Computed values

## WHf2Si3C6 (P3m1), V_{C}^{×} (site 3 of 6), 36-site supercell
HSE06 hybrid DFT results
density of states within about 0.4 eV of the Fermi energy: 0.184 states/eV per atom

## BiYO2I2, Te_{I} (next to 1 Bi, 4 I, 4 O and 4 Y) in a sheet, 1 of 8 replaced
r2SCAN+D3(BJ) results
remark: doubtful
electron work function: 6.36 eV

## AlCoRuTi (F-43m)
GGA-PBEsol results
isotropic aggregate VP: 7.102 km/s
vt (polycrystal): 4.060 km/s
θD from the mean sound velocity: 574.3 K

## GaIn5As6 (P3m1), V_{In}^{×} (site 1 of 5), 36 atoms per supercell, pure elements as reference
GGA-PBEsol results
remark: doubtful
E_form: 3.04 eV

## Cs2Po5(001) surface (C2/m), thickness t = 5.3 Å
GGA-PBEsol results
valence band maximum below the vacuum level: 3.22 eV

## K5HBr4 (I4/mmm), (001) surface, 16.0 Å film
HSE06 hybrid DFT results
conduction band minimum below the vacuum level: 1.01 eV

## Co2VGe (I4/mmm)
HSE12s results
calculated Eg: 0.00 eV

## Ag4PdMg5, film, in (101) orientation,, slab thickness ca. 13 Å, Miller indices {510} in the underlying cubic lattice, Cu substitution at the outermost Ag positions
r2SCAN meta-GGA results
density of states within about 0.2 eV of the Fermi energy: 0.308 states/eV per atom